Computed values

Calculations on Ca2Cu6P5 (I4/mmm) with r2SCAN yield a compression modulus of 106 GPa. With r2SCAN, we obtain for As2La4RbTe3 (P6_3/mmc) a D_calc of 5.60 g/cm³, an energy above the convex hull of competing phases of 31 meV per atom, a cohesive energy Ec of 4.71 eV/atom and a D(EF) of 0.29 per eV per atom. With r2SCAN, we obtain for the (223) surface of Y2PtSi6 (Cmce) a work function φ of 4.1 eV. Calculations on AlO3Pm (I4/mcm) with r2SCAN yield a cell volume per atom of 10 Å^3/atom. Calculations on Bi3La2RhTe9 (P31m) with r2SCAN+rVV10 yield a cell volume per atom of 34 Å^3/atom. With G0W0 from r2SCAN, we obtain for Be3WN4 (P63mc) (gap: G0W0) a theoretical minimum direct G0W0 band gap without excitonic effects of 4.76 eV. With r2SCAN, we obtain for Nb4CuC3Bi (P3m1) a shear modulus G of 52 GPa and an E of 141 GPa. With the study of a defect (r2SCAN, along one configuration coordinate), we obtain for P on S's site in Zn2Ga2S5 (C2) a width of the acceptor-related luminescence band at room temperature of 0.43 eV and a Huang-Rhys factor of the defect of 23.3.